{"formula": "free-standing (001) slab of polar orthorhombic (Pca21) Hf0.5Zr0.5O2 with 8 cation layers", "case": "alternating hafnium and zirconium planes, polar c axis, 2 H2O taken up for every 26 Å² of each face, faces designated by the polarization as cut", "xc": "r²SCAN+rVV10", "remark": "this method missed its lab check; the film left that phase as it relaxed, and what it became depends on the search; rough, as the bare film leaves this phase", "E_ads per H2O on the clean slab (negative if exothermic) [eV]": -1.573}
{"formula": "free-standing (100) slab of polar orthorhombic (Pca21) HfO2 with 6 cation layers", "case": "polar axis: c, adsorbed H2O: 4 per face, cell area: 25 Å²", "xc": "PBEsol on r²SCAN+rVV10 geometries", "remark": "the same calculation in r2SCAN+rVV10 missed its lab check; the bare film is only metastable", "E_ads per H2O on the clean slab (negative if exothermic) [eV]": -1.074}
{"formula": "free-standing (001) slab of polar orthorhombic (Pca21) ZrO2 with 12 cation layers", "case": "polar axis along c, 1×2 supercell, 1 O²⁻ transferred from the negative to the positive surface per 53 Å²", "xc": "r²SCAN on r²SCAN+rVV10 geometries", "remark": "not checked against measurements; rough, as the bare film leaves this phase", "surface charge-pair formation energy E_f with respect to the clean film (per pair, negative when favoured) [eV]": 2.042}